DFT results

| Compound | Space group | Case | Theory | Remark | Result |
|---|---|---|---|---|---|
| rhombohedral Pb4 S1 Sn1 Te4 | R3m, #160 | - | LDA | doubtful: the gap is so narrow that the bands may be inverted | electron effective mass 0.11 m_e |
| hexagonal V1 Zr2 | P6/mmm, #191 | - | r²SCAN | without LO-TO splitting | highest zone-center phonon 183 cm-1 |
| Sn2Si3Ge3 | Pm | - | vdW-DF3-opt2 | - | formation energy 0.10 eV/atom |
| tetragonal Ag1 Cu3 | I4/mmm, #139 | - | r²SCAN | - | volume 12.9 Å³/atom |
| hexagonal Ba1 Ni1 Zn1 | P-6m2, #187 | - | r²SCAN | - | resistivity times mean free path, ρλ (in the basal plane) 19.50 10⁻¹⁶ Ω m²; resistivity times mean free path, ρλ (along c) 26.41 10⁻¹⁶ Ω m² |
| CoPdAgIn | Pmmm | +3% shear strain between [001] and [010] | r²SCAN | without LO-TO splitting | highest zone-center phonon 196 cm-1 |
| orthorhombic F2 Lu1 S2 Sc1 | Imma, #74 | - | SevenNet-0+D3(BJ) (machine-learned potential) | - | shear modulus (Hill average) 44.21 GPa; Young's modulus (Hill average) 118.1 GPa; highest zone-centre vibration of the computed cell 403.8 cm⁻¹; energy of mixing from ScSF and LuSF in the P4/nmm structure -3.130 meV/atom; Poisson's ratio (Hill average) 0.336; longitudinal speed of sound in a polycrystal 5.363 km/s |
| SrNiSi | P4/nmm | - | GGA-PBEsol | - | elastic constant C33 26.34 GPa; elastic constant C44 20.09 GPa; Drude plasma energy (mean over directions) 4.214 eV; Drude plasma energy (in the basal plane) 4.556 eV; Drude plasma energy (along c) 3.429 eV; resistivity times mean free path, ρλ (mean over directions) 14.42 10⁻¹⁶ Ω m² |
| orthorhombic In1 S3 Sb1 | Cmc21, #36 | - | r²SCAN+rVV10 | doubtful: it includes the strain energy of another functional's geometry | formation energy -0.54 eV/atom |
| ScPtPdIn | F-43m | - | rev-vdW-DF2 | - | volume 17.6 Å³/atom |
| monoclinic Cs2 Pd2 Rb1 S4 Tl1 | Cm, #8 | - | optB86b-vdW | doubtful: it includes the strain energy of another functional's geometry | energy of mixing from CsRbPdS2 and CsTlPdS2 in the Imm2 structure -1.809 meV/atom |
| orthorhombic Ca2 Cl5 Rb1 | Immm, #71 | at 4.5 GPa | r²SCAN+D3(BJ) | - | volume 23.7 Å³/atom |
| orthorhombic Ba1 Cu4 Sb2 | Cmmm, #65 | - | MACE-MPA-0 (machine-learned potential) | - | lowest optical phonon at the zone centre (negative if imaginary) -28.33 cm⁻¹ |
| tetragonal Bi2 Mg4 O1 | I4/mmm, #139 | - | HSE | doubtful: the gap is so narrow that the bands may be inverted | hole mass (harmonic mean over directions) 0.258 m_e |
| orthorhombic Al1 As2 Ga3 N2 | Cmm2, #35 | - | LDA | - | formation energy -0.37 eV/atom |
| ZrRhCoAl | F-43m | - | r²SCAN | not the ground state; without LO-TO splitting | highest zone-center phonon 283 cm-1 |
| tetragonal Ba1 Ir2 P2 | I4/mmm, #139 | on the lattice of BaIr2As2 | GGA-PBEsol | - | resistivity from phonons at 300 K (in the basal plane) 42.27 μΩ cm; resistivity from phonons at 300 K (along c) 43.20 μΩ cm; electron-phonon coupling constant λ 0.615; electrons' mean free path at 300 K 3.811 nm |
| monoclinic Mg1 Pb2 S1 Se3 Sn1 | Pm, #6 | - | MACE-MPA-0 (machine-learned potential) | - | volume 26.9 Å³/atom |
| Mg2CdZnTe4 | Amm2 | - | GGA-PBEsol | - | bulk modulus 40 GPa |
| rhombohedral La1 Pd2 Si1 | R-3m, #166 | - | PBEsol+DMFT | - | largest lasting moment of a d shell in the paramagnet 0.010 μB; largest instantaneous moment of a d shell 0.740 μB; mass enhancement of the quasiparticles 1.011 |
| tetragonal Hf1 Zn1 Zr1 | I4mm, #107 | - | LDA | - | elastic Debye temperature 255.8 K |
| cubic calcium hexafluoroplumbate (CaPbF6) | Fm-3m, #225 | - | BLYP | - | calculated smallest direct gap 3.213 eV |
| hexagonal Ta4 Ti3 | P6/mmm, #191 | - | r²SCAN | - | density 11.64 g/cm³; mean distance to the nearest neighbour 2.708 Å; lattice constant a 5.247 Å; lattice constant c 5.192 Å; mean distance from the Ti site to its 4 nearest neighbours 2.623 Å |
| VMoGe4 | C2/m | - | WC | doubtful: it includes the strain energy of another functional's geometry | formation energy -0.23 eV/atom |